- N(CH<sub>3</sub>)<sub>2</sub>-covered Si-terminated CoSi<sub>2</sub>(111), A = 1.12 nm²: optB88-vdW//rev-vdW-DF2 (remark: not checked against measurements; the surface itself rearranges; at best metastable in rev-vdW-DF2; a forced packing, past saturation) ΔE<sub>f</sub> per adsorbate at θ = 7.2 nm⁻² (ref. CH<sub>4</sub>(g), NH<sub>3</sub>(g), H<sub>2</sub>(g)) 2.38 eV
- adlayer of MoCp on Mo/Si-terminated tetragonal MoSi2(110), A = 1.25 nm²: rev-vdW-DF2 (remark: not checked against measurements) mean formation energy per adsorbate at 0.8 per nm², against Mo(s), CH<sub>4</sub>(g) and H<sub>2</sub>(g) 5.00 eV, mean formation energy per adsorbate at 2.4 per nm², against Mo(s), CH<sub>4</sub>(g) and H<sub>2</sub>(g) 4.66 eV, mean formation energy per adsorbate at 4.8 per nm², against Mo(s), CH<sub>4</sub>(g) and H<sub>2</sub>(g) 5.70 eV, mean formation energy per adsorbate at 5.6 per nm², against Mo(s), CH<sub>4</sub>(g) and H<sub>2</sub>(g) 6.10 eV
- atomic carbon adsorbed as a layer on Co(0001), A = 0.85 nm²: r²SCAN+rVV10//rev-vdW-DF2 (remark: not checked against measurements; lies above a mixture of thinner and denser layers in rev-vdW-DF2; its magnetic state may differ from rev-vdW-DF2's) mean energy of formation per adsorbate from CH<sub>4</sub>(g) and H<sub>2</sub>(g) at 4.7 per nm² 2.53 eV
- amidinate adlayer of MeC(NMe)2 on RhAl(110) terminated by both Al and Rh, 1.77 nm² cell, Me-amd: N,N'-dimethylacetamidinate: optB88-vdW//rev-vdW-DF2 (remark: not checked against measurements) ΔE<sub>f</sub> per adsorbate at θ = 0.6 nm⁻² (ref. CH<sub>4</sub>(g), NH<sub>3</sub>(g), H<sub>2</sub>(g)) 2.99 eV, ΔE<sub>f</sub> per adsorbate at θ = 1.1 nm⁻² (ref. CH<sub>4</sub>(g), NH<sub>3</sub>(g), H<sub>2</sub>(g)) 3.00 eV, ΔE<sub>f</sub> per adsorbate at θ = 1.7 nm⁻² (ref. CH<sub>4</sub>(g), NH<sub>3</sub>(g), H<sub>2</sub>(g)) 3.01 eV, ΔE<sub>f</sub> per adsorbate at θ = 2.3 nm⁻² (ref. CH<sub>4</sub>(g), NH<sub>3</sub>(g), H<sub>2</sub>(g)) 3.00 eV, ΔE<sub>f</sub> per adsorbate at θ = 2.8 nm⁻² (ref. CH<sub>4</sub>(g), NH<sub>3</sub>(g), H<sub>2</sub>(g)) 3.03 eV, ΔE<sub>f</sub> per adsorbate at θ = 3.4 nm⁻² (ref. CH<sub>4</sub>(g), NH<sub>3</sub>(g), H<sub>2</sub>(g)) 3.05 eV
- layer of Br adatoms on the Si-terminated HfSi(210) surface (b < c < a setting), A = 1.07 nm²: rev-vdW-DF2 (remark: not checked against measurements; at best metastable in rev-vdW-DF2; may be far too high, as forms that rebuild the surface were set aside) adsorbate formation energy averaged over the layer, 11.2 nm⁻², with the chemical potential set by Br<sub>2</sub>(g) -1.23 eV
- NH<sub>2</sub>/t-WSi<sub>2</sub>(112), Si-terminated surface, A = 1.24 nm²: RPBE//rev-vdW-DF2 (remark: not checked against measurements) mean energy of formation per adsorbate from NH<sub>3</sub>(g) and H<sub>2</sub>(g) at 0.8 per nm² -0.76 eV
- an adlayer of RhCp on Si-terminated MnP-type RhSi(011) (axes b < a < c), 1.58 nm² cell: RPBE//rev-vdW-DF2 (remark: not checked against measurements) mean formation energy per adsorbate at 0.6 per nm², against Rh(s), CH<sub>4</sub>(g) and H<sub>2</sub>(g) 5.38 eV, mean formation energy per adsorbate at 1.3 per nm², against Rh(s), CH<sub>4</sub>(g) and H<sub>2</sub>(g) 5.45 eV, mean formation energy per adsorbate at 1.9 per nm², against Rh(s), CH<sub>4</sub>(g) and H<sub>2</sub>(g) 5.48 eV, mean formation energy per adsorbate at 2.5 per nm², against Rh(s), CH<sub>4</sub>(g) and H<sub>2</sub>(g) 5.52 eV, mean formation energy per adsorbate at 3.2 per nm², against Rh(s), CH<sub>4</sub>(g) and H<sub>2</sub>(g) 6.03 eV, mean formation energy per adsorbate at 3.8 per nm², against Rh(s), CH<sub>4</sub>(g) and H<sub>2</sub>(g) 6.48 eV
- an adlayer of atomic Si on Si-terminated Mo5Si3(110), 1.01 nm² cell: r²SCAN+rVV10//rev-vdW-DF2 (remark: not checked against measurements; at best metastable in rev-vdW-DF2; lies above a mixture of thinner and denser layers in rev-vdW-DF2) mean energy of formation per adsorbate from SiH<sub>4</sub>(g) and H<sub>2</sub>(g) at 15.9 per nm² -0.03 eV